Computed values

compound; space group; system; functional; result
monoclinic Ta₅W; C2/m; vacancy: Ta1; r2SCAN, with the LDA for the positron; "positron lifetime in the perfect crystal 111 ps; share of the positron within 2 Å of the missing Ta1 84 %"
NiZnGa; P42/mmc; -; r2SCAN, with the LDA for the positron; positron lifetime in the perfect crystal 183 ps